We ran DFT-r2SCAN on the sessile Lomer edge dislocation in boron nitride (space group F-43m, #216) (Burgers vector b = 1/2⟨110⟩, ξ = ⟨110⟩, glide on (001), lowest-energy core configuration among those tried, dipole supercell, d_core–core = 11 Å) (remark: not checked against measurements; the crystal between the cell's cores is strongly sheared) and found that its minimum B-N bond length at the B core is 1.46 Å, its max. B-N bond length, B core is 1.72 Å and its homonuclear B-B bond length, B core is 1.72 Å.